Calculated properties

SiC (#216), (111) ISF, with 10×10²⁰ free holes per cm³ by HSE06 on r2SCAN geometries (remark: not checked against measurements; the cell has little or no gap) => planar fault energy -2.7 mJ/m²
wurtzite AlN doped with Hf (18.8% of cation sites), charge-compensated by cation vacancies (6.25% of cation sites), stress-free, one quasi-random Al36Hf9N48 cell, single domain by r2SCAN+rVV10 (remark: this method missed its lab check) => d33 18.1 pm/V, d31 -5.6 pm/V, d15 -3.2 pm/V, effective piezoelectric coefficient d33,f of a clamped film along c 12.62 pm/V
fluorite-type PtAl₂ by r²SCAN (remark: not checked against measurements) => Al s-orbital share of the PDOS at EF 8 %, Al-p fraction of the projected DOS at the Fermi energy 67 %, Al d contribution to the projected density of states at the Fermi level 1 %, Pt s-orbital share of the PDOS at EF 2 %, Pt-p fraction of the projected DOS at the Fermi energy 6 %, Pt d contribution to the projected density of states at the Fermi level 17 %
the reaction SiCl3N(C(CH3)(NCH3))(CH3)* → SiCl2N(C(CH3)(NCH3))(CH3)* + Cl* on Ni/Si-terminated NiSi(111) by harmonic transition-state theory on rev-vdW-DF2 (remark: this method missed its lab check on barriers; a lower, chelated state may have been missed) => log10 of the forward rate constant in s⁻¹ at 200 °C 5.0, log10 of the forward rate constant in s⁻¹ at 300 °C 6.5, log10 of the forward rate constant in s⁻¹ at 400 °C 7.6
clean TiN(100), reaction MoCl5 → MoCl4* + Cl* at a full inhibitor layer of pyridine (bound by pyridine → C5H4N* + ½ H2; 4.5 per nm²), 1.78 nm² cell, gas at 10 Pa by transition-state theory on optB88-vdW//r2SCAN+rVV10 (remark: not checked against measurements; each molecule is taken to wait as the bound ion; from a constrained structure, not a true saddle; its electronic state is in doubt; the adsorbed precursor is ionized, so this holds only at about one per cell; the top may be a constrained point on the way into the layer; with estimated vibrations) => Arrhenius activation energy for reaction from the adsorbed state (400 °C) 0.64 eV, log10 of the first-order rate constant for reaction of the adsorbed species, in s⁻¹, at 400 °C 6.5, log10(r_fwd / s⁻¹) per site at 400 °C, reverse reaction neglected 4.1
hydroxylated α-Al₂O₃(0001) surface with 15.3 bridging OH groups per nm², surface O atom (bonded to H and 2 Al, and to Al of the adsorbate; donating an H bond to O; 0.1 Å below the adsorbate-free surface's top heavy atom) beside the adsorbed product of the step O-AlMe2* + O3 → O-AlMe(OOOMe)* (earlier: AlMe3 monomer binds at O-H and loses Me as CH4), coverage 0.73 per nm² by PBEsol ΔSCF on r2SCAN+rVV10 geometries (remark: its lab check passed, but had no case like this; the product may have lower forms) => O 1s BE (vs. E_vac of the adsorbate-free surface, one-point calibration to experiment) 535.88 eV, XPS chemical shift of O 1s from the substrate component 1.54 eV
wurtzite AlN with B on 2.08% of the cation sites, stress-free, one quasi-random Al47BN48 cell, uniform polarization reversal through the layered hexagonal structure by LDA => Ps along c (ΔP/2) 137.0 μC cm⁻²
clean m-HfO₂(1̄11), etch step *HfBr + HBr(g) → *HfBr-Br + H (on 1 O) (HBr splitting its H-Br bond; once the site has reacted with 1 HBr), 1.31 nm² cell by ωB97M-V//r2SCAN+rVV10 (remark: not checked against measurements; the saddle may be that of another motion) => barrier height above an intermediate 0.30 eV, transition-state energy vs. reactants at infinite separation -0.39 eV
amorphous InGaZnO_x (In/Ga/Zn molar ratio 4/2/3), O atom (bonded to 2 In, 1 Ga and 1 Zn at 1.88 to 2.43 Å), defect-free, quenched sample 2 by HSE06 on r2SCAN geometries (remark: such values missed their lab check; a learned potential made the glass; the sign means little, as η is near 1) => ¹⁷O quadrupolar coupling constant C_Q 1.64 MHz
β-Si₃N₄, native Si interstitial (Siᵢ), charge +2, atom: N with 4 Si at 1.79 to 2.06 Å, 2.1 Å from the defect by PBEsol ΔSCF on r2SCAN geometries (remark: such values missed their lab check) => N 1s BE shift referenced to the same crystallographic site in the pristine host 1.93 eV, N 1s BE shift referenced to the mean over N sites in the pristine host 2.03 eV
O-deficient, Lu-doped monoclinic ZrO₂ (P21/c), 6.25% of cation sites holding Lu and 1.56% of O sites empty for charge neutrality, stress-free, one quasi-random Zr30Lu2O63 cell by r²SCAN (remark: not checked against measurements) => mean optical dielectric constant 4.78
TaAs (#109), isolated [110] nanowire with a diameter of 0.43 nm, made, 4 atoms per repeat, as Ta2As2, 300 K, current along the wire by r²SCAN (remark: not checked against measurements; magnetic here, unlike the bulk, perhaps spuriously) => G_ball 1.52 G₀, G_ballistic/A 0.827 ×10¹⁵ S/m², ballistic conductance per unit area relative to bulk 18.9, CRTA conductivity divided by the bulk value at identical τ 34.9, majority-spin ballistic conductance fraction G_maj/(G_maj + G_min) 66 %
rock salt-type AlN:Cr (33.3% of cations), stress-free, one quasi-random Al32Cr16N48 cell by r²SCAN (remark: the same calculation in r2SCAN+rVV10 missed its lab check; a structure has almost no gap, so the k-mesh may be too coarse; an electronic state is unsure; sensitive to the k-mesh or electronic state) => energy difference from the wurtzite phase, E − E_wurtzite -85.2 meV per formula unit
gas-phase reaction CoCp(CO)(NMe3) → CoCp(NMe3) + CO by a collision-limit estimate on ωB97M(2)//PBE0-D3(BJ) (remark: not checked against measurements; a ground state's spin is unsure) => log10 of an upper bound on the high-pressure rate constant in s⁻¹ at 200 °C 3.4, log10 of an upper bound on the high-pressure rate constant in s⁻¹ at 300 °C 5.9, log10 of an upper bound on the high-pressure rate constant in s⁻¹ at 400 °C 7.7
p(2×2) asymmetric-dimer reconstruction of clean Si(100), surface Si atom (bonded to 3 Si, and to C of the adsorbate; 0.2 Å below the adsorbate-free surface's top heavy atom) beside reacted AlEt3 (split into C4H10Al (on Si) and C2H5 (on Si)), coverage 0.85 per nm² by PBEsol ΔSCF on r2SCAN+rVV10 geometries (remark: its lab check passed, but had no case like this; other products may be lower) => Si 2p3/2 BE (vs. E_vac of the adsorbate-free surface, one-point calibration to experiment) 104.46 eV, XPS chemical shift of Si 2p3/2 from the substrate component 0.12 eV
gaseous ZnEt(NEtMe)⁺, doublet, cation of: ethyl(ethylmethylamido)zinc by ωB97X-D3(BJ) => Zn–C interatomic distance (central atom to ligand) 1.928 Å, Zn-N internuclear distance 1.961 Å, θ(C–Zn–N) 179 °